* α-cristobalite SiO2(101) with a single-silanol density of 4.9 nm⁻², band of the antisymmetric deformation of CH3 bonded to C (2 modes per cell) at the reacting site before the step O-Ru(EtCp)* + N2H4 → O-Ru(NHNH2)* + EtCpH (earlier: Ru(EtCp)(dmpd) binds at O-H and loses dmpd as Hdmpd; dmpd = 2,4-dimethylpentadienyl), cell covering 1.6 square nanometres: PBEsol (remark: not checked against measurements; another conformer than in r2SCAN+rVV10; rough, from few k-points) IR intensity per cell summed over both in-plane directions 3.0 km/mol
* glassy Zr$_{2}$Al$_{2}$O$_{7}$, reaction Zr-O + H2 → Zr-H + H-O of one molecule with one Zr-O bond, breaking one 2 Å bond picked to give a low-energy product, where the target Zr has 6 bonds to O and the outgoing O has 3 to Zr, the breaking one meeting the others at 103° and 126°: r²SCAN+rVV10 (remark: a learned potential made the glass; other bonds change too; the attacked bond doesn't fully break) zero-point energy correction to the transition-state energy relative to the free gas and the empty glass 0.11 eV, ZPVE contribution to the reaction energy ΔEr (w.r.t. the gas-phase reactant and guest-free glass) 0.25 eV
* Si–H bond-breaking reaction of SiH(GeH3)(OH)–H, a cluster model for SiGe, with HF2⁻(aq), 3 extra explicit H2O, [etchant] = 1 M, associative pathway: LC-ωPBE-D3(BJ)/SMD//B3LYP-D4 (remark: this method missed its lab check; the change with temperature is unreliable) log10 of the pseudo-first-order Eyring rate constant per bond in s⁻¹ at 80 °C and 1 mol/L etchant 2.2
* Ta-doped Σ9 (221)[1-10] symmetric tilt grain boundary of fcc Rh, solute on the Rh site 0.6 Å away from the interface plane, boundary area of 0.87 nm² per solute atom: r²SCAN (remark: this method missed its lab check) segregation energy from substitutional solution in bulk rhodium (negative when the solute is bound) 0.29 eV
* Sc2O3 in the amorphous state, one H2 molecule, at one cell's bottleneck, in a ring of 4 Sc and 4 O atoms, centred 1.4 Å from the nearest atom of the undisturbed glass, closest contact H to O 1.59 Å: r²SCAN on r²SCAN+rVV10 geometries (remark: not checked against measurements; a learned potential made the glass; bonds of the glass change; for the intact gas, which may also react with the glass; a lower path may be missing) ETS − E_gas for permeation (TS: highest point of the easiest path through the glass, gas: free-gas reference state) 2.15 eV, migration barrier from the lowest-energy site to the highest saddle point on the most favorable path through the glass 1.88 eV
* bare ruthenium (0001) substrate, band of the umbrella of CH3 bonded to Ru and Si (2 modes per cell) at the reacting site after the step SiHMe3 → SiMe3* + H*, cell covering 1.0 square nanometres: r²SCAN+rVV10 (remark: such values missed their lab check in r2SCAN+rVV10; the product may have lower forms) lowest harmonic normal-mode frequency within the band 1292 cm⁻¹, highest harmonic frequency in the band 1305 cm⁻¹
* Ta2O5 in the amorphous state, reaction Ta-O + H2S → Ta-SH + H-O of one molecule with one Ta-O bond, attack at the Ta of one TaO6 unit, 1.9 Å bond taken as typical, leaving O shared by 2 Ta with a bridging angle of 141°: PBE0-D3(BJ) on r²SCAN+rVV10 geometries (remark: not checked against measurements; a learned potential made the glass; other bonds change too; the search is unsure in glasses with a metal) reactant complex energy with respect to the isolated molecule and the empty glass 1.57 eV
* acetylacetone (enol) adsorbed on hydroxylated MgO(111), with 13.1 bridging OH per nm², molecular adsorption, coverage 1.09 nm⁻²: r²SCAN+rVV10 (remark: at best metastable, as a reacted form is lower in r2SCAN+rVV10) surface deformation energy 0.11 eV, deformation energy of the adsorbate 0.02 eV, interaction term of the adsorption energy, with adsorbate and surface in their deformed geometries -0.73 eV, nonlocal dispersion contribution to the adsorption energy -0.37 eV